First-principles data

| Compound | Case | Method | Remark | Result |
|---|---|---|---|---|
| hydroxylated α-cristobalite SiO₂(101) with 4.9 single silanols per nm² | reaction Cr(CO)6 → Cr(CO)5* + CO (neutral ligand's displacement), 1.63 nm² slab cell | r²SCAN+rVV10 | not checked against measurements | activation barrier (from the adsorbed state) 1.68 eV; transition-state energy (relative to the separated reactants) 1.14 eV; reverse barrier (from the adsorbed products) 0.59 eV; overall barrier (largest rise from any state to a later one, desorption included) 1.68 eV |
| otherwise H-terminated Ge(001)-(2×1) | reaction Br* + H* → HBr(g) (recombinative desorption) at facing atoms of two dimer rows (Ge-Br and Ge-H), 2.56 nm² slab cell | HSE06-D3(BJ)//r²SCAN+rVV10 | r2SCAN+rVV10 missed its lab check on barriers; a spin crossing wasn't calculated | activation barrier 2.29 eV |
| β-Si₃N₄(0001) (NH₂: 6.0/nm², NH: 6.0/nm²) | reaction N-GaMe2* + NH3 + NH3 → N-GaMe(NH2)* + CH4 + NH3 (co-reactant's ligand exchange; following N-H* + GaMe3 → N-GaMe2* + CH4; the grafted Ga is bonded to one N and one NH2 of the surface), periodic cell with a 1.50 nm² cross section | HSE06-D3(BJ)//r²SCAN+rVV10 with a ωB97M-V cluster correction | r2SCAN+rVV10 missed its lab check on barriers | activation barrier (from the adsorbed state) 1.94 eV; transition-state energy (relative to the separated reactants) 1.16 eV; reverse barrier (from the adsorbed products) 1.95 eV |
| Si(111), with one H on each top Si atom | etch step (*Si)GeBr3 + HBr(g) → *SiH + GeBr4(g) (HBr breaking the last Ge-Si back bond), 1.15 nm² cell | HSE06-D3(BJ)//r²SCAN+rVV10 | r2SCAN+rVV10 missed its lab check on barriers | activation barrier (from the adsorbed state) 2.31 eV; transition-state energy (relative to the separated reactants) 2.00 eV; reverse barrier (from the adsorbed products) 2.16 eV; overall barrier (largest rise from any state to a later one, desorption included) 2.31 eV |
| hydroxylated monoclinic ZrO₂(1̄11), with 4.5 bridging OH per nm² | reaction O-Ti(NMe2)3* + H2O → O-Ti(NMe2)2(OH)* + HNMe2 (co-reactant's ligand exchange; following O-H* + Ti(NMe2)4 → O-Ti(NMe2)3* + HNMe2; the grafted Ti is bonded to two O of the surface), periodic cell with a 1.33 nm² cross section | HSE06-D3(BJ)//r²SCAN+rVV10 | r2SCAN+rVV10 missed its lab check on barriers; a higher saddle may lie on the way; a lower path may exist; the barrier may be largely the molecule's release from another site | activation barrier (from the adsorbed state) 1.48 eV; transition-state energy (relative to the separated reactants) 0.36 eV; reverse barrier (from the adsorbed products) 0.66 eV |
| hydroxylated α-Al2O3(0001), with 15.3 bridging OH per nm² | reaction O-H* + Pt(acac)2 → O-Pt(acac)* + Hacac (first ligand exchange), 1.37 nm² cell | HSE06-D3(BJ)//r²SCAN+rVV10 | r2SCAN+rVV10 missed its lab check on barriers | activation barrier (from the adsorbed state) 2.12 eV; transition-state energy (relative to the separated reactants) 0.42 eV; reverse barrier (from an intermediate) 0.74 eV; overall barrier (largest rise from any state to a later one, desorption included) 2.12 eV |
| fluorine-terminated m-HfO₂(1̄11) with a F surface density of 18.3 nm⁻² | etch step *HfF4 + *O + HF(g) + HF(g) → *HfF4-F + *O-H + HF(g) (HF splitting its H-F bond over HfF4 and O, with a second HF as the proton's relay), site with one Hf atom initially bonded to three O (1.96, 1.98, 2.22 Å) and four F (2.01, 2.05, 2.14, 2.34 Å), 1.31 nm² surface cell | rev-vdW-DF2//r²SCAN+rVV10 | not checked against measurements; the surface is metastable, as it has a lower form | activation barrier (from the adsorbed state) 1.32 eV; transition-state energy (relative to the separated reactants) 0.24 eV |
| hydroxylated wurtzite ZnO(101̄0) with 3.0 terminal OH, 3.0 bridging OH and 3.0 H₂O per nm² | reaction O-H* + WF6 → O-WF5* + HF (first ligand exchange), 1.34 nm² slab cell | HSE06-D3(BJ)//r²SCAN+rVV10 | r2SCAN+rVV10 missed its lab check on barriers; other bonds change too | activation barrier (from the adsorbed state) 1.11 eV; transition-state energy (relative to the separated reactants) -0.69 eV; reverse barrier (from the adsorbed products) 0.70 eV; overall barrier (largest rise from any state to a later one, desorption included) 1.11 eV |
| 3C-SiC(001)-2x1, H-covered except at the site | reaction SiH2(g) + CH3* → CH2(SiH3)* (insertion in a surface bond) at a surface Si atom, neighbouring Si capped by H, 1.52 nm² simulation cell | RPBE//r²SCAN+rVV10 | not checked against measurements | activation barrier (from the adsorbed state) 0.67 eV; reverse barrier 2.77 eV |
| GaF3(01-12) at its fivefold site | ligand transfer F* + HI → I* + HF, which hands I to a top Ga atom (originally bonded to 5 F), 2.01 nm² cell | rev-vdW-DF2//r²SCAN+rVV10 | r2SCAN+rVV10 missed its lab check on barriers; a barrierless path may exist; a lower path may exist; the saddle may be that of another motion | activation barrier (from the adsorbed state) 0.78 eV; transition-state energy (relative to the separated reactants) -0.05 eV; reverse barrier (from the adsorbed products) 0.11 eV |
| amorphous InGaZnO4 with 6.9 OH per nm² | reaction O-H* + ZrCp(NMe2)3 → O-Zr(C5H5)(NMe2)2* + HNMe2 (first ligand exchange), 1.16 nm² cell | HSE06-D3(BJ)//r²SCAN+rVV10 | r2SCAN+rVV10 missed its lab check on barriers; a barrierless path may exist; a higher saddle may lie on the way; one patch of a glass that a learned potential made | activation barrier (from the adsorbed state) 1.22 eV; transition-state energy (relative to the separated reactants) -1.33 eV; reverse barrier (from the adsorbed products) 0.70 eV; overall barrier (largest rise from any state to a later one, desorption included) 1.22 eV |